DFT results

Formula  System  Theory  Remark  Result
amorphous oxide of Ga and Zn in the atomic ratio 5:1  O atom (bonded to 2 Ga and 1 Zn; 3.20 Å from the defect) (the lower in coupling of 2 such) at an O vacancy (charge 0; the missing O was bonded to 2 Ga and 1 Zn; nearest metals Zn at 1.6 Å, Ga at 1.7 Å, Ga at 1.7 Å, Ga at 3.2 Å and Ga at 3.7 Å)  HSE06 on r2SCAN geometries  such values missed their lab check; a learned potential made the glass  NQCC C_Q for ¹⁷O -6.09 MHz
amorphous oxide of Ga and Zn in the atomic ratio 2:1  O atom (neighbours Ga at 1.84 Å (which has 4 O), Ga at 1.88 Å (3 O), Zn at 1.94 Å (4 O); 2.94 Å from the defect) at an O vacancy (charge 0; the missing O was bonded to 3 Ga; nearest metals Ga at 1.4 Å, Ga at 1.9 Å, Ga at 2.7 Å, Zn at 3.2 Å and Ga at 3.5 Å)  r2SCAN  such values missed their lab check; a learned potential made the glass  NQCC C_Q for ¹⁷O 4.73 MHz; asymmetry ηQ of the quadrupole coupling tensor 0.33
amorphous oxide of In and Zn in the atomic ratio 2:1  O atom (bonded to 3 In and 1 Zn; 3.02 Å from the defect) at an O vacancy (charge +2; the missing O was bonded to 3 In and 1 Zn; nearest metals In at 2.3 Å, In at 2.5 Å, In at 2.6 Å, In at 2.8 Å and Zn at 2.9 Å)  HSE06 on r2SCAN geometries  such values missed their lab check; a learned potential made the glass; includes a lasting rearrangement of the glass  NQCC C_Q for ¹⁷O -1.67 MHz
a-InGaZnO (In:Ga:Zn = 10:1:1)  O atom (bonded to 2 In, 1 Ga and 1 Zn; 3.03 Å from the defect) at an O vacancy (charge 0; the missing O was bonded to 2 In and 1 Ga; nearest metals In at 1.7 Å, Ga at 1.8 Å, In at 2.6 Å, Zn at 3.7 Å and Ga at 3.8 Å)  r2SCAN  such values missed their lab check; a learned potential made the glass  NQCC C_Q for ¹⁷O -1.67 MHz; asymmetry ηQ of the quadrupole coupling tensor 0.77
a-InGaZnO (In:Ga:Zn = 2:3:1)  O atom (bonded to 1 In and 2 Ga; 3.44 Å from the defect) at an O vacancy (charge +2; the missing O was bonded to 1 In and 2 Ga; nearest metals Ga at 2.3 Å, Ga at 2.4 Å, In at 2.6 Å, Zn at 2.8 Å and Ga at 3.1 Å)  LAK on r2SCAN geometries  such values missed their lab check; a learned potential made the glass; includes a lasting rearrangement of the glass  NQCC C_Q for ¹⁷O 5.30 MHz
a-InGaZnO (In:Ga:Zn = 1:4:1)  O atom (bonded to 2 Ga and 2 Zn; 2.82 Å from the defect) at an O vacancy (charge 0; the missing O was bonded to 2 Ga and 1 Zn; nearest metals Ga at 1.5 Å, Ga at 1.6 Å, Zn at 2.2 Å, Zn at 3.6 Å and Zn at 3.6 Å)  r2SCAN  such values missed their lab check; a learned potential made the glass  NQCC C_Q for ¹⁷O 3.12 MHz; asymmetry ηQ of the quadrupole coupling tensor 0.57
a-InGaZnO (In:Ga:Zn = 1:3:2)  O atom (bonded to 1 Ga and 3 Zn; 2.83 Å from the defect) at an O vacancy (charge 0; the missing O was bonded to 1 Ga and 3 Zn; nearest metals Zn at 1.2 Å, Ga at 1.4 Å, Zn at 3.0 Å, Zn at 3.2 Å and Ga at 3.2 Å)  LAK on r2SCAN geometries  such values missed their lab check; a learned potential made the glass; includes a lasting rearrangement of the glass  NQCC C_Q for ¹⁷O -2.37 MHz
amorphous Ga2O3  O atom (bonded to 3 Ga; 3.09 Å from the defect) at interstitial H (charge -1; as a hydroxyl; nearest metals Ga at 2.4 Å, Ga at 2.4 Å, Ga at 2.5 Å, Ga at 3.0 Å and Ga at 3.2 Å)  r2SCAN  such values missed their lab check; a learned potential made the glass; metals trap two of the electrons  NQCC C_Q for ¹⁷O 3.97 MHz; asymmetry ηQ of the quadrupole coupling tensor 0.36